grain-boundary Cl in bcc W, S3 (112)[11̄0] symmetric tilt boundary, 1 solute atom per 0.74 nm² by RPBE (remark: the same calculation in r2SCAN missed its lab check) => segregation energy from a substitutional site in bulk W (negative if bound) (most stable site) -0.76 eV